DFT results

Crystal	System	Functional	Remark	298 K enthalpy referenced to the isolated reactants [kJ/mol]
IrCl3···SiF2 reactant complex on the gas-phase insertion pathway to Ir(SiClF2)Cl2	in the S = 1 spin state	ωB97M-V//ωB97X-D3(BJ)	not checked against measurements; strong spin-orbit coupling is left out	-176.3
the reactant complex of the gas-phase protolysis Si(CH3)3(N(CH3)2) + CH3CH2OH → Si(CH3)3(OCH2CH3) + HN(CH3)2	singlet	r2SCAN-D4//ωB97X-D3(BJ)	not checked against measurements	-30.7
reactant complex of the gas-phase reaction Ru(C2H5)Cp(CO)2 + Si(OH)(OSiH3)3 → Ru(C2H5)(OH)(CO)2 + Si(OSiH3)3(cyclo[CHCHCHCHCH])	singlet; second reactant: a molecular model of a lone silanol; surface modeled: silica	r2SCAN-D4//ωB97X-D3(BJ)	not checked against measurements	-33.7
pre-reaction complex for the gas-phase abstraction reaction Ga(C2H5)3 + F → Ga(C2H4)(C2H5)2 + HF	spin multiplicity 2	PBE0-D3(BJ)//ωB97X-D3(BJ)	not checked against measurements	-307.8
an intermediate of the gas-phase ligand exchange Rh(EtCp)(CO)2 + AlCl3 → RhCl(CO)2 + Al(EtCp)Cl2	singlet, with both the old and the new bonds	PBE0-D3(BJ)//ωB97X-D3(BJ)	not checked against measurements	-35.0
gas-phase Sc(N(CH3)2)3···O reactant complex of the abstraction giving Sc(CH3NCH2)(N(CH3)2)2 + OH	in the S = 1 spin state	ωB97M-V//ωB97X-D3(BJ)	not checked against measurements	-228.2
product complex of the gas-phase ligand exchange Ni(tmeda)Cl2 + AlI3 → Ni(tmeda)ClI + AlClI2	triplet; tmeda: tetramethylethylenediamine	r2SCAN-D4//ωB97X-D3(BJ)	not checked against measurements	-160.5
an intermediate of the gas-phase ligand exchange Ir(Me-amd)(CO)2 + Si2H6 → IrH(CO)2 + CH3NC(CH3)N(CH3)SiH2SiH3	singlet, whose only reacting bonds are the old Ir-N and the new Ir-H; Me-amd: N,N'-dimethylacetamidinate	ωB97M-V//ωB97X-D3(BJ)	not checked against measurements	-73.9
entrance-channel complex of the gas-phase abstraction Sn(N(CH3)2)4 + OH ⟶ Sn(CH3NCH2)(N(CH3)2)3 + H2O	spin multiplicity 2	ωB97M-V//ωB97X-D3(BJ)	not checked against measurements	-170.5
initial complex of MoO2(C2H5)Cl with Zn(C2H5)2 on the gas-phase ligand-exchange pathway to MoO2(C2H5)2 + Zn(C2H5)Cl	singlet state	ωB97M-V//ωB97X-D3(BJ)	not checked against measurements	-24.2
product complex of the gas-phase protolysis Sc(Me-amd)Cp2 + HCl → ScCp2Cl + HMe-amd	singlet; HMe-amd: N,N'-dimethylacetamidine, Me-amd: N,N'-dimethylacetamidinate	PW6B95-D3(BJ)//ωB97X-D3(BJ)	not checked against measurements	-139.0
the product complex of the gas-phase ligand exchange Mo((CH3)3CN)2(N(CH3)2)2 + AlH(CH3)2 → MoH((CH3)3CN)2(N(CH3)2) + Al(N(CH3)2)(CH3)2	singlet	r2SCAN-D4//ωB97X-D3(BJ)	not checked against measurements	-199.1
the reactant complex of the gas-phase ligand exchange PtH(CH3)(CO)2 + BH3 → PtH2(CO)2 + BH2CH3	singlet	ωB97M-V//ωB97X-D3(BJ)	not checked against measurements	-68.9
Ta(CH3)3Cl2···SiHCl reactant complex on the gas-phase insertion pathway to Ta(SiHClCH3)(CH3)2Cl2	singlet state	ωB97M-V//ωB97X-D3(BJ)	not checked against measurements	-72.9
entrance-channel complex of the gas-phase oxygen transfer Ru(CH2CHCHCH2)(CO)2 + N2O → RuO(CH2CHCHCH2)(CO)2 + N2	singlet state	PW6B95-D3(BJ)//ωB97X-D3(BJ)	not checked against measurements	-21.7
the product complex of the gas-phase abstraction ReCl5 + SiCl3 → ReCl4 + SiCl4	quartet	r2SCAN-D4//ωB97X-D3(BJ) (ωB97X-V for some structures)	not checked against measurements; strong spin-orbit coupling is left out	-191.3
reactant adduct in the vapor-phase protolysis step BCl3 + (CH3)3CNH2 → BCl2NHC(CH3)3 + HCl	singlet state	PBE0-D3(BJ)//ωB97X-D3(BJ)	not checked against measurements	-114.8
initial complex of SiHCl(CH3)2 with BH3 on the gas-phase ligand-exchange pathway to SiH2ClCH3 + BH2CH3	singlet state	PW6B95-D3(BJ)//ωB97X-D3(BJ)	not checked against measurements	-70.7
intermediate in the gas-phase ligand-exchange reaction MoO2I2 + BCl3 → MoO2ClI + BCl2I	on the singlet surface, new bonds made with the old ones still present	PW6B95-D3(BJ)//ωB97X-D3(BJ)	not checked against measurements	43.0
product complex of the gas-phase protolysis Cu(P(CH3)3)Cp + HCOOH → Cu(P(CH3)3)(HCOO) + CpH	singlet state	PBE0-D3(BJ)//ωB97X-D3(BJ)	not checked against measurements	-48.4
product complex of the gas-phase ligand exchange Mo(CH2CHCH2)Cp(CO)2 + GeH4 → MoHCp(CO)2 + GeH3CH2CHCH2	singlet state	r2SCAN-D4//ωB97X-D3(BJ)	not checked against measurements	16.1
an intermediate of the gas-phase ligand exchange PtH2(CH3)Cp + AlH3 → PtH3Cp + AlH2(CH3)	singlet, with both the old and the new bonds	r2SCAN-D4//ωB97X-D3(BJ)	not checked against measurements	-47.8
reactant complex of the gas-phase ligand exchange Ru(CH2CHCH2)2(cod) + AlCl3 → Ru(CH2CHCH2)(cod)Cl + Al(CH2CHCH2)Cl2	singlet; cod: 1,5-cyclooctadiene	PBE0-D3(BJ)//ωB97X-D3(BJ)	not checked against measurements	-73.0
the reactant complex of the gas-phase ligand exchange W(CH3)6 + AlCl3 → W(CH3)5Cl + Al(CH3)Cl2	singlet	ωB97M-V//ωB97X-D3(BJ)	not checked against measurements	-52.5
product complex of the gas-phase protolysis Nb((CH3)3CN)(N(CH3)2)3 + (CH3)2NNH2 → Nb(CH3N(CH3)NH)((CH3)3CN)(N(CH3)2)2 + HN(CH3)2	singlet state	ωB97M-V//ωB97X-D3(BJ)	not checked against measurements	-64.1
complex of WOF3 with GeH3F produced in the gas-phase abstraction reaction between WOF4 and GeH3	spin multiplicity 2	PBE0-D3(BJ)//ωB97X-D3(BJ)	not checked against measurements; strong spin-orbit coupling is left out	-66.1
reactant complex (RC) for the abstraction Ti(CH3)Cl3(g) + SiH3(g) → Ti(CH3)Cl2(g) + SiH3Cl(g)	spin multiplicity 2	ωB97M-V//ωB97X-D3(BJ)	not checked against measurements	-11.2
encounter complex of AlF3 and (CH3)3CNH2 in the gas-phase protolysis yielding Al((CH3)3CNH)F2 and HF	singlet state	ωB97M-V//ωB97X-D3(BJ)	not checked against measurements	-185.8
intermediate in the gas-phase ligand-exchange reaction TiH3I + BH3 → TiH4 + BH2I	on the singlet surface, new bonds made with the old ones still present	ωB97M-V//ωB97X-D3(BJ)	not checked against measurements	-97.7
intermediate of the gas-phase reaction RuCp2 + Si(OCH3)(OSiH3)3 → Ru(CH3O)Cp + Si(OSiH3)3(cyclo[CHCHCHCHCH])	singlet, with both the old and the new bonds; second reactant: a molecular model of a methoxy group; surface modeled: silica	PW6B95-D3(BJ)//ωB97X-D3(BJ)	not checked against measurements	204.9
intermediate of the gas-phase ligand exchange Cu(dmap)2 + AlH(CH3)2 → CuH(dmap) + Al(dmap)(CH3)2	doublet, with both the old and the new bonds; dmap: 1-dimethylamino-2-propoxide	ωB97M-V//ωB97X-D3(BJ)	not checked against measurements	-175.9
initial complex of MoO2I2 with Al(C2H5)3 on the gas-phase ligand-exchange pathway to MoO2(C2H5)I + Al(C2H5)2I	singlet state	ωB97M-V//ωB97X-D3(BJ)	not checked against measurements	-52.7